gaseous ReF6, name: rhenium hexafluoride; binary-encounter-Bethe (BEB) theory on Hartree-Fock orbitals with an ωB97M-V threshold (remark: not checked against measurements; Hartree-Fock's electronic state may differ from DFT's); total ionization cross section at an incident electron energy of 12 eV: 0.0105 Å²; total ionization cross section at an incident electron energy of 15 eV: 0.0856 Å²; total ionization cross section at an incident electron energy of 20 eV: 0.353 Å²; total ionization cross section at an incident electron energy of 30 eV: 2.78 Å²; total ionization cross section at an incident electron energy of 50 eV: 5.98 Å²; total ionization cross section at an incident electron energy of 70 eV: 7.53 Å²
gaseous GeF2I2, name: difluorodiiodogermane; binary-encounter-Bethe (BEB) theory on Hartree-Fock orbitals with an ωB97M-V threshold (remark: not checked against measurements); total ionization cross section at an incident electron energy of 12 eV: 0.593 Å²; total ionization cross section at an incident electron energy of 15 eV: 2.60 Å²; total ionization cross section at an incident electron energy of 20 eV: 5.65 Å²; total ionization cross section at an incident electron energy of 30 eV: 9.78 Å²; total ionization cross section at an incident electron energy of 50 eV: 12.8 Å²; total ionization cross section at an incident electron energy of 70 eV: 13.3 Å²
gaseous SO2Br2, name: dibromodioxosulfur; binary-encounter-Bethe (BEB) theory on Hartree-Fock orbitals with an ωB97M-V threshold (remark: not checked against measurements); total ionization cross section at an incident electron energy of 12 eV: 0.0769 Å²; total ionization cross section at an incident electron energy of 15 eV: 1.09 Å²; total ionization cross section at an incident electron energy of 20 eV: 3.54 Å²; total ionization cross section at an incident electron energy of 30 eV: 7.29 Å²; total ionization cross section at an incident electron energy of 50 eV: 10.6 Å²; total ionization cross section at an incident electron energy of 70 eV: 11.5 Å²
gaseous BH2(OEt), name: ethoxyborane; binary-encounter-Bethe (BEB) theory on Hartree-Fock orbitals with an ωB97M-V threshold (remark: not checked against measurements); total ionization cross section at an incident electron energy of 12 eV: 0.0836 Å²; total ionization cross section at an incident electron energy of 15 eV: 0.631 Å²; total ionization cross section at an incident electron energy of 20 eV: 2.42 Å²; total ionization cross section at an incident electron energy of 30 eV: 5.50 Å²; total ionization cross section at an incident electron energy of 50 eV: 8.23 Å²; total ionization cross section at an incident electron energy of 70 eV: 8.96 Å²
gaseous MoOF2, name: difluorooxomolybdenum; binary-encounter-Bethe (BEB) theory on Hartree-Fock orbitals with an ωB97M-V threshold (remark: not checked against measurements; Hartree-Fock's electronic state may differ from DFT's); total ionization cross section at an incident electron energy of 12 eV: 0.0919 Å²; total ionization cross section at an incident electron energy of 15 eV: 0.310 Å²; total ionization cross section at an incident electron energy of 20 eV: 1.23 Å²; total ionization cross section at an incident electron energy of 30 eV: 3.36 Å²; total ionization cross section at an incident electron energy of 50 eV: 5.52 Å²; total ionization cross section at an incident electron energy of 70 eV: 6.44 Å²
gaseous SnF4(thf), name: tetrafluoro(tetrahydrofuran)tin; binary-encounter-Bethe (BEB) theory on Hartree-Fock orbitals with an ωB97M-V threshold (remark: not checked against measurements); total ionization cross section at an incident electron energy of 12 eV: 0.0359 Å²; total ionization cross section at an incident electron energy of 15 eV: 0.359 Å²; total ionization cross section at an incident electron energy of 20 eV: 2.58 Å²; total ionization cross section at an incident electron energy of 30 eV: 7.91 Å²; total ionization cross section at an incident electron energy of 50 eV: 13.5 Å²; total ionization cross section at an incident electron energy of 70 eV: 15.6 Å²
gaseous As(NCO)3, name: tris(isocyanato)arsine; binary-encounter-Bethe (BEB) theory on Hartree-Fock orbitals with an ωB97M-V threshold (remark: not checked against measurements); total ionization cross section at an incident electron energy of 12 eV: 0.148 Å²; total ionization cross section at an incident electron energy of 15 eV: 0.965 Å²; total ionization cross section at an incident electron energy of 20 eV: 3.08 Å²; total ionization cross section at an incident electron energy of 30 eV: 7.64 Å²; total ionization cross section at an incident electron energy of 50 eV: 12.2 Å²; total ionization cross section at an incident electron energy of 70 eV: 13.8 Å²
gaseous CoCl3, name: cobalt trichloride; binary-encounter-Bethe (BEB) theory on Hartree-Fock orbitals with an ωB97M-V threshold (remark: not checked against measurements; Hartree-Fock's electronic state may differ from DFT's); total ionization cross section at an incident electron energy of 12 eV: 0.0331 Å²; total ionization cross section at an incident electron energy of 15 eV: 0.877 Å²; total ionization cross section at an incident electron energy of 20 eV: 3.68 Å²; total ionization cross section at an incident electron energy of 30 eV: 7.35 Å²; total ionization cross section at an incident electron energy of 50 eV: 10.5 Å²; total ionization cross section at an incident electron energy of 70 eV: 11.2 Å²
gaseous OsCl4, name: osmium tetrachloride; binary-encounter-Bethe (BEB) theory on Hartree-Fock orbitals with an ωB97M-V threshold (remark: not checked against measurements; Hartree-Fock's electronic state may differ from DFT's; a ground state's spin is unsure); total ionization cross section at an incident electron energy of 12 eV: 0.387 Å²; total ionization cross section at an incident electron energy of 15 eV: 1.82 Å²; total ionization cross section at an incident electron energy of 20 eV: 5.66 Å²; total ionization cross section at an incident electron energy of 30 eV: 11.0 Å²; total ionization cross section at an incident electron energy of 50 eV: 15.4 Å²; total ionization cross section at an incident electron energy of 70 eV: 16.2 Å²
gaseous WF6(SMe2), name: (dimethyl sulfide)hexafluorotungsten; binary-encounter-Bethe (BEB) theory on Hartree-Fock orbitals with an ωB97M-V threshold (remark: not checked against measurements; Hartree-Fock's electronic state may differ from DFT's); total ionization cross section at an incident electron energy of 12 eV: 0.190 Å²; total ionization cross section at an incident electron energy of 15 eV: 0.644 Å²; total ionization cross section at an incident electron energy of 20 eV: 2.56 Å²; total ionization cross section at an incident electron energy of 30 eV: 7.87 Å²; total ionization cross section at an incident electron energy of 50 eV: 13.6 Å²; total ionization cross section at an incident electron energy of 70 eV: 15.8 Å²
gaseous TiCl2(OH)2, name: dichlorodihydroxotitanium; binary-encounter-Bethe (BEB) theory on Hartree-Fock orbitals with an ωB97M-V threshold (remark: not checked against measurements; Hartree-Fock's electronic state may differ from DFT's); total ionization cross section at an incident electron energy of 12 eV: 0.0783 Å²; total ionization cross section at an incident electron energy of 15 eV: 1.02 Å²; total ionization cross section at an incident electron energy of 20 eV: 3.80 Å²; total ionization cross section at an incident electron energy of 30 eV: 7.79 Å²; total ionization cross section at an incident electron energy of 50 eV: 11.2 Å²; total ionization cross section at an incident electron energy of 70 eV: 12.2 Å²
gaseous GeH3(iPr), name: isopropylgermane; binary-encounter-Bethe (BEB) theory on Hartree-Fock orbitals with an ωB97M-V threshold (remark: not checked against measurements); total ionization cross section at an incident electron energy of 12 eV: 0.296 Å²; total ionization cross section at an incident electron energy of 15 eV: 1.56 Å²; total ionization cross section at an incident electron energy of 20 eV: 4.53 Å²; total ionization cross section at an incident electron energy of 30 eV: 8.83 Å²; total ionization cross section at an incident electron energy of 50 eV: 12.1 Å²; total ionization cross section at an incident electron energy of 70 eV: 12.6 Å²
gaseous SiCl3(NCO), name: trichloro(isocyanato)silane; binary-encounter-Bethe (BEB) theory on Hartree-Fock orbitals with an ωB97M-V threshold (remark: not checked against measurements); total ionization cross section at an incident electron energy of 12 eV: 0.0310 Å²; total ionization cross section at an incident electron energy of 15 eV: 0.936 Å²; total ionization cross section at an incident electron energy of 20 eV: 4.00 Å²; total ionization cross section at an incident electron energy of 30 eV: 8.90 Å²; total ionization cross section at an incident electron energy of 50 eV: 13.3 Å²; total ionization cross section at an incident electron energy of 70 eV: 14.5 Å²
gaseous IrCl3Br, name: bromotrichloroiridium; binary-encounter-Bethe (BEB) theory on Hartree-Fock orbitals with an ωB97M-V threshold (remark: not checked against measurements; Hartree-Fock's electronic state may differ from DFT's; a ground state's spin is unsure); total ionization cross section at an incident electron energy of 12 eV: 0.144 Å²; total ionization cross section at an incident electron energy of 15 eV: 1.75 Å²; total ionization cross section at an incident electron energy of 20 eV: 5.71 Å²; total ionization cross section at an incident electron energy of 30 eV: 11.2 Å²; total ionization cross section at an incident electron energy of 50 eV: 15.7 Å²; total ionization cross section at an incident electron energy of 70 eV: 16.5 Å²
gaseous SiH(CF3), name: hydrido(trifluoromethyl)silicon; binary-encounter-Bethe (BEB) theory on Hartree-Fock orbitals with an ωB97M-V threshold (remark: not checked against measurements); total ionization cross section at an incident electron energy of 12 eV: 0.352 Å²; total ionization cross section at an incident electron energy of 15 eV: 0.949 Å²; total ionization cross section at an incident electron energy of 20 eV: 2.01 Å²; total ionization cross section at an incident electron energy of 30 eV: 4.27 Å²; total ionization cross section at an incident electron energy of 50 eV: 6.52 Å²; total ionization cross section at an incident electron energy of 70 eV: 7.32 Å²
gaseous Si(GeH3)Cl3, name: trichloro(germyl)silane; binary-encounter-Bethe (BEB) theory on Hartree-Fock orbitals with an ωB97M-V threshold (remark: not checked against measurements); total ionization cross section at an incident electron energy of 12 eV: 0.236 Å²; total ionization cross section at an incident electron energy of 15 eV: 1.72 Å²; total ionization cross section at an incident electron energy of 20 eV: 5.74 Å²; total ionization cross section at an incident electron energy of 30 eV: 11.2 Å²; total ionization cross section at an incident electron energy of 50 eV: 15.2 Å²; total ionization cross section at an incident electron energy of 70 eV: 15.8 Å²